{"formula": "iron monoxide", "sg": "I4_1/acd, tetragonal", "xc": "r2SCAN+U", "net magnetic moment μ [μB/atom]": 0.00}
{"formula": "Hf6MnCo9Si2", "sg": "P-3m1, trigonal", "xc": "r²SCAN", "remark": "the magnetic order is undecided", "net magnetic moment μ [μB/atom]": 0.34}
{"formula": "Ba(IO3)2", "sg": "P-3", "xc": "r²SCAN", "net magnetic moment μ [μB/atom]": 0.00}
{"formula": "double perovskite La2FeCrO6", "sg": "P2_1/c, monoclinic", "xc": "r2SCAN+U", "net magnetic moment μ [μB/atom]": 0.20}
{"formula": "In2SbSe5", "sg": "C2/m, monoclinic", "xc": "r2SCAN+rVV10", "net magnetic moment μ [μB/atom]": 0.00}
{"formula": "Sc8Fe3Ru4", "sg": "Pm-3m, cubic", "xc": "PBEsol", "net magnetic moment μ [μB/atom]": 0.14}
{"formula": "TiNbC2", "sg": "R-3m, rhombohedral", "xc": "r²SCAN", "net magnetic moment μ [μB/atom]": 0.00}
{"formula": "ScTi4Mn2", "sg": "R-3m, rhombohedral", "xc": "r²SCAN", "net magnetic moment μ [μB/atom]": 0.00}